Simulation summary

Y2Cu2O2TeSe [P4mm, No. 99]
functional: HSE06 with spin–orbit coupling
undoped Seebeck coefficient with scattering by density of states (900 K): -898 μV/K

Bi2ZnPdO6 [R3, No. 146], hole-type charge carriers
functional: r²SCAN with spin–orbit coupling
remark: The undoped crystal's own electrons and holes change the coefficient by 10 μV/K or more up to 10¹⁸ per cm³ at 600 K and up to 10¹⁹ at 900 K, and the second set's often at heavier doping and lower temperature too. Those values, of which some even have their sign reversed, hang on the gap, and on giving electrons and holes the same relaxation time. r2SCAN usually makes a gap too narrow. HSE06 gives these bands a gap of 1.74 eV
Seebeck coefficient at 600 K (doping 1e+18 per cm³): 771 μV/K
Seebeck coefficient at 600 K (doping 1e+19 per cm³): 608 μV/K
Seebeck coefficient at 600 K (doping 1e+20 per cm³): 411 μV/K
Seebeck coefficient at 600 K (doping 1e+21 per cm³): 216 μV/K